nucleophilic cleavage of the Si–O bond in Si(OH)2F-OH by aqueous F⁻, 3 further explicit waters, etchant at 1 mol/L, associative path by r2SCAN-D4/SMD//B3LYP-D4 (remark: this method missed its lab check) => Gibbs energy of the intermediate relative to the separated reactants (adduct, 25 °C) -1.7 kJ/mol, Gibbs energy of the product complex relative to the separated reactants (25 °C) 10.0 kJ/mol
aqueous Si(OSiH3)2(NH2)-OSiH3 + H3PO4 reaction (Si–O cleavage, silicon oxynitride cluster model), 3 further explicit waters, etchant at 1 mol/L, associative path by LC-ωPBE-D3(BJ)/SMD//B3LYP-D4 (remark: this method missed its lab check) => Gibbs energy of the intermediate relative to the separated reactants (adduct, 25 °C) -24.1 kJ/mol